Formula	System	Method	Total hafnium spin population [electrons]	Total oxygen spin population [electrons]	Total silicon spin population [electrons]
baddeleyite-type HfO2	Si at the Hf position, charge -1, spin 1/2, about C1 symmetry	HSE06	0.04	0.35	0.61